gaseous WFCl5, name: pentachlorofluorotungsten
functional: CCSD(T)//ωB97X-D3(BJ)
remark: not checked against measurements
vertical ionization energy: 11.19 eV
adiabatic ionization energy: 10.33 eV
vertical electron affinity: 3.95 eV
adiabatic electron affinity: 4.21 eV
anion vertical detachment energy: 4.32 eV